r2SCAN+rVV10 run on unsupported (001) nanosheet comprising 8 cationic layers of orthorhombic Pca21-Hf0.5Zr0.5O2, polar axis c, Hf and Zr in alternate planes, in-plane lattice relaxed, with areas as cut, bare, faces named by its polarization as cut (remark: not checked against measurements; the film left that phase as it relaxed, and what it became depends on the search) finished: lower principal in-plane strain relative to the bulk lattice, positive if tensile = -3.23 %, larger principal in-plane strain with respect to bulk, tensile positive = 2.08 %, energy released on relaxing the in-plane lattice parameters = 30.8 meV per cation